Simulation summary

| Formula | Space group | System | Functional | Result |
|---|---|---|---|---|
| BaTi3O6 | R32 | - | SevenNet-l3i5 (machine-learned potential) | enthalpy of formation -2.77 eV/atom |
| AgIn2Sn2 | I4mm | -2.25% biaxial strain in the (001) plane, other dimensions held | SevenNet-0 (machine-learned potential) | strain energy per atom 7.945 meV per atom; average in-plane stress (σxx + σyy)/2 (tensile > 0) -2.343 GPa |